Ga2YZn2 (I4/mmm) / MACE-MPA-0 (machine-learned potential) (remark: without LO-TO splitting) / top zone-centre optical mode: 252 cm⁻¹
CGe4Si (P3m1), under uniaxial strain of +2.25% in the [1-100] direction, other dimensions fixed / HSE06 hybrid DFT (remark: without LO-TO splitting) / top zone-centre optical mode: 654 cm⁻¹
Al2C4Ti3V3 (P-3m1) / PET-MAD-S 1.6 (machine-learned potential) (remark: without LO-TO splitting) / top zone-centre optical mode: 667 cm⁻¹
Rh4Bi4Se3S (R3), +1.6% uniaxial strain along [11-20] / PET-OMAD-S (machine-learned potential) (remark: without LO-TO splitting) / top zone-centre optical mode: 286 cm⁻¹